{"compound": "orthorhombic B₂In₂N₃P", "space_group": "Pmm2, #25", "method": "rev-vdW-DF2", "E_form [eV/atom]": 0.6}
{"compound": "orthorhombic BCIn₂W₂", "space_group": "Amm2, #38", "method": "PBE", "remark": "doubtful: it includes the strain energy of another functional's geometry", "E_form [eV/atom]": 0.4}
{"compound": "tetragonal Ba₂O₆PbSn", "space_group": "P4/mmm, #123", "method": "r²SCAN", "E_form [eV/atom]": -2.2}
{"compound": "trigonal Al₂MnTl₃", "space_group": "P321, #150", "method": "PBE", "E_form [eV/atom]": 0.4}
{"compound": "rhombohedral Cd₂GeO₆Sn", "space_group": "R3, #146", "method": "PBE+rVV10L", "remark": "doubtful: it includes the strain energy of another functional's geometry", "E_form [eV/atom]": -1.5}
{"compound": "hexagonal C₁₁Si", "space_group": "P6̄m2, #187", "method": "LDA", "remark": "doubtful: it includes the strain energy of another functional's geometry", "E_form [eV/atom]": 0.6}
{"compound": "Ag2GaAlO4", "space_group": "P-3m1", "method": "MACE-MPA-0 (machine-learned potential)", "E_form [eV/atom]": -1.7}
{"compound": "rhombohedral C₃Ge₂Pb₅", "space_group": "R3m, #160", "method": "PET-OMAD-S (machine-learned potential)", "E_form [eV/atom]": 1.1}